We ran r2SCAN+rVV10 on Ni3Th3As4 [I-43d, cubic] and found that its D_calc is 10.14 g/cm^3, its decomposition energy (negative if stable) is -52 meV atom⁻¹ and its cohesive energy is 5.79 eV/atom.